DFT results

According to DFT (PBEsol), a (010)-oriented CdMg2S3 surface in Fdd2, no. 43 (film 12.1 angstroms in thickness) has a CBM depth below vacuum of 3.81 eV. At the hybrid DFT (HSE06) level, a (110)-oriented In3NP2 surface in Cmc2_1, no. 36 (film 7.7 angstroms in thickness) shows a CBM depth below vacuum of 3.94 eV. At the DFT (PBEsol) level, a (11-20)-oriented BiLi2CsBr6 surface in R-3, no. 148 (film 3.5 angstroms in thickness) shows a CBM depth below vacuum of 5.19 eV. According to r²SCAN+D3(BJ), the (001) surface of BiBO3 in P21/c (7.9 Å film) has a CBM depth below vacuum of 2.21 eV. According to WC, a sheet of Hf2PtSe4Te2 (remark: doubtful) has a CBM depth below vacuum of 4.74 eV. At the DFT (r2SCAN) level, a (11-20)-oriented Sr2CN2F2 surface in P-3m1, no. 164 (film 10.0 angstroms in thickness) shows a CBM depth below vacuum of 0.79 eV. According to DFT (r2SCAN), a (100)-oriented InSeO3F surface in P2_1/m, no. 11 (film 8.4 angstroms in thickness) has a CBM depth below vacuum of 4.70 eV. According to r²SCAN+rVV10, a 2D slab of PtSnO4 in C2/m, no. 12 (thickness of 2 layers) has a CBM depth below vacuum of 5.16 eV. According to DFT (PBEsol), a (11-20)-oriented ordered BaCd0.5Zn0.5OS surface in P3m1, no. 156 (film 8.2 angstroms in thickness) has a CBM depth below vacuum of 2.18 eV. At the DFT (LDA) level, a (010)-oriented ordered Ba0.5Ca1.5Ge surface in Pmc2_1, no. 26 (film 9.0 angstroms in thickness) shows a CBM depth below vacuum of 1.86 eV. At the rev-vdW-DF2 level, a (10-11)-oriented Cu2MgSe2 surface in R-3m, no. 166 (film 10.0 angstroms in thickness) shows a CBM depth below vacuum of 4.66 eV. According to DFT (PBEsol), a (010)-oriented SnCsF2Br surface in Cm, no. 8 (film 10.7 angstroms in thickness) has a CBM depth below vacuum of 2.49 eV. At the N12 level, a (100)-oriented NbGaSr2O6 surface in I4/m, no. 87 (film 8.3 angstroms in thickness) shows a CBM depth below vacuum of 2.82 eV. At the hybrid DFT (HSE06) level, a (100)-oriented TiRb2Cl4Br2 surface in I4/mmm, no. 139 (film 3.6 angstroms in thickness) shows a CBM depth below vacuum of 4.10 eV. At the DFT (LDA) level, a (11-20)-cut slab of AlZnPS (approximately 13 Å thick, indexed in the ordered unit cell, with N on the outermost P sites) shows a CBM depth below vacuum of 3.82 eV. According to DFT (PBEsol), the (11-20) surface of NaPrS2 in R-3m (4.1 Å film) has a CBM depth below vacuum of 3.49 eV. According to DFT (r2SCAN), a 2D slab of AuHS in Aem2, no. 39 (thickness of 3 layers) has a CBM depth below vacuum of 2.63 eV. According to DFT (r2SCAN), the (001) surface of Fr5HF4 in I4/m (9.2 Å film) has a CBM depth below vacuum of 0.40 eV. According to r²SCAN+D3(BJ)-ATM, the (11-20) surface of La2LuScO6 in P-6m2 (7.5 Å film) has a CBM depth below vacuum of 1.38 eV. According to DFT (r2SCAN), a (010)-oriented Zn2CaRb2Se4 surface in C2/m, no. 12 (film 6.2 angstroms in thickness) has a CBM depth below vacuum of 2.61 eV. At the DFT (LDA) level, a (11-20)-oriented Sn2CaTe3 surface in P-3m1, no. 164 (film 11.1 angstroms in thickness) shows a CBM depth below vacuum of 4.13 eV. At the r²SCAN+rVV10 level, the (010) surface of Fr2Na3Br5 in C2/m (9.3 Å film) shows a CBM depth below vacuum of 1.79 eV. At the DFT (r2SCAN) level, vanadium substituting for Ti in a sheet of TiS2I2 (substituted fraction x = 1/8) shows a CBM depth below vacuum of 5.05 eV. According to DFT (LDA), the (100) surface of Mg2AuGaSe4 in I-42m (14.8 Å film) has a CBM depth below vacuum of 5.06 eV. At the PBEsol+D3(BJ) level, a (110)-oriented CaSrSi surface in F-43m, no. 216 (film 12.9 angstroms in thickness) shows a CBM depth below vacuum of 2.89 eV. According to HISS, a (100)-oriented GaZn2AgO4 surface in I-42m, no. 121 (film 12.0 angstroms in thickness) has a CBM depth below vacuum of 5.71 eV. At the BLYP level, a (001)-oriented NbRhO4 surface in P2/c, no. 13 (film 12.8 angstroms in thickness) shows a CBM depth below vacuum of 5.39 eV. At the HISS level, a (010)-oriented SnTa2O6 surface in C2/m, no. 12 (film 5.8 angstroms in thickness) shows a CBM depth below vacuum of 2.55 eV. According to DFT (PBEsol), the (100) surface of Ga5NP4 in Imm2 (3.7 Å film) has a CBM depth below vacuum of 3.78 eV. According to hybrid DFT (HSE06), the (010) surface of SrMgH4 in Cmc21 (13.3 Å film) has a CBM depth below vacuum of 1.67 eV. At the PBEsol+SOC level, the (110) surface of BaAg2SiSe2Te2 in Fmm2 (10.9 Å film) shows a CBM depth below vacuum of 3.79 eV. At the DFT (r2SCAN) level, a neutral Se vacancy (next to 1 In and 2 Sb) in a sheet of InSbSe3 (20-atom cell) shows a CBM depth below vacuum of 4.72 eV.